First-principles data

MnFeCoNi (space group No. 25), -1.6% isotropic strain within the (001) plane; MEAM (force field); strain-induced change in total energy 5.322 meV atom⁻¹; average in-plane normal stress (+ tensile, − compressive) -4.651 GPa
TiSi2O6 (space group C222), -1.6% uniaxial strain along [010]; rigid-ion Morse (force field); mean atomic volume 15.4 Å3/atom
cubic perovskite KZnF3 (space group Pm-3m); PBEsol+D3(BJ); electron band mass 0.44 mₑ
NbReS4, sheet, +1.2% biaxial strain in its plane; PBEsol; ionization potential 5.72 eV
Ag3IBr2 (space group P-3m1); HSE06; calculated bandgap energy 1.38 eV
Pt₅Ni₃Ge₂Si₆ (space group No. 6); PET-OMat-S (machine-learned potential); enthalpy of formation -0.54 eV/atom
DyTlSeTe (space group R3m); PBE; mean atomic volume 32.4 Å3/atom
Hg₂SnF₆ (space group No. 162); PBE; density 6.602 g cm⁻³; mean nearest-neighbor separation 2.366 Å; lattice constant a 6.061 Å; c-axis lattice parameter 5.012 Å; mean distance between the mercury site and the 6 closest atoms 2.364 Å
InGa₂N₃ (space group No. 8), +1% isotropic strain within the (100) plane; PBE; mean atomic volume 13.3 Å3/atom
ordered Ge₀.₁₂₅Si₀.₈₇₅C (space group No. 156), under uniaxial strain of -2.25% in the [0001] direction, other dimensions fixed; r2SCAN; calculated minimum direct band gap 3.706 eV
CsCdAs₃O₆ (space group No. 146); LDA; calculated minimum direct band gap 2.570 eV
AlCu (space group No. 166), uniaxial strain ε = -1.2% along [0001]; EAM (force field) (remark: without LO-TO splitting); ω_max(Γ) 304 cm-1